Calculated properties

crystal & symmetry & system & functional & remark & substitution energy E$_{sub}$ [eV] \\
\hline
RbVP2S7 & C2 & Sb substituting for S (site 2 of 4), 1 in 28 & r2SCAN+D3(BJ) & doubtful: it includes the strain energy of another functional's geometry & 2.46 \\
FeCr2Te4 & C2/m & Sb substituting for Te (5-fold site), 1 in 16 & PET-OMat-S (machine-learned potential) & - & 0.51 \\
γ-Nb4N3 & I4/mmm & Cd substituting for Nb (5-fold site), 1 in 20 & rMS-RPBEl & doubtful: it includes the strain energy of another functional's geometry & 3.37 \\
Pd$_2$Cu$_{13}$ & P-1, no. 2 & platinum-for-palladium substitution, 1 out of 4 & SevenNet-l3i5 (machine-learned potential) & - & -0.17 \\
ordered Hf$_{0.6}$Zr$_{0.4}$S$_{0.8}$Se$_{1.2}$ & - & antimony-for-hafnium substitution (next to 6 Se) in a sheet, 1 out of 6 & HSE06 & doubtful: it includes the strain energy of another functional's geometry & 4.53 \\
YRh2Sn & I4/mmm & Ga substituting for Sn, 1 in 8 & r2SCAN & - & 0.05 \\
Sr3Cu2Ga7 & C2/m & Zn substituting for Cu, 1 in 6 & r2SCAN & - & -0.02 \\
AgCu$_2$GaS$_4$ & I-42m, no. 121 & phosphorus-for-sulfur substitution, 1 out of 16 & r2SCAN & - & 1.22 \\
InGa6As7 & Imm2 & Be substituting for Ga (site 2 of 3), 1 in 12 & PBEsol & - & 0.63 \\
Pd$_6$SiSb$_2$ & P31m, no. 157 & bismuth-for-antimony substitution, 1 out of 12 & r2SCAN+rVV10 & - & 0.54 \\
chalcopyrite-type CuPN$_2$ & - & iron-for-copper substitution, 1 out of 8 & PBEsol & - & 1.08 \\
TaNbRu$_5$Co & P4/mmm, no. 123 & iron-for-cobalt substitution, 1 out of 4 & HSE06 & doubtful & -3.59 \\
LaPd$_7$ & Fm-3m, no. 225 & cerium-for-lanthanum substitution, 1 out of 4 & PBEsol & - & -0.70 \\
Nb5Ga4 & P63/mcm & Si substituting for Ga (9-fold site), 1 in 16 & r2SCAN+SOC & doubtful: it includes the strain energy of another functional's geometry & -0.62 \\
lakargiite (CaZrO$_3$) & - & gold-for-zirconium substitution, 1 out of 8 & LDA & doubtful: it includes the strain energy of another functional's geometry & 11.80 \\
ordered Mg$_{0.5}$Zn$_{0.5}$S & Pna2$_1$, no. 33 & oxygen-for-sulfur substitution (site 2 of 2), 1 out of 16 & LDA & doubtful: it includes the strain energy of another functional's geometry & -1.74 \\